Calculated properties

| Compound | Symmetry | Functional | r²SCAN energy gap with spin-orbit interaction [eV] |
|---|---|---|---|
| TlCaYCl6 | P-31c | r2SCAN+SOC | 4.43 |
| LiRbN$_{2}$H$_{4}$S$_{2}$O$_{6}$ | P$\bar{1}$, No. 2 | r2SCAN+SOC | 6.10 |
| PaOBr3 | C2/m | r2SCAN+SOC | 1.81 |
| CdBeSe2 | I-42d | r2SCAN+SOC | 2.23 |